First-principles data

## SrY2O2 in I4/mmm
r2SCAN+rVV10 results
remark: the magnetic order is undecided
magnetization M: 0.04 μ_B/atom

## trigonal Zr3C2H in P-3m1
LDA results
calculated E_gap: 0.00 eV

## Sr3MgSi2O8 in C2/c
a search for hops corrected in HSE06 (with a learned potential, which alone relaxed some or all structures) results
remark: here with no correction for the supercell's size
lowest barrier to long-range interstitial Cu migration with the HSE06 hybrid functional: 0.681 eV

## monoclinic Zr8C3O2 in C2/m, (100) slab
RPBE results
RPBE adsorption energy of H: -1.26 eV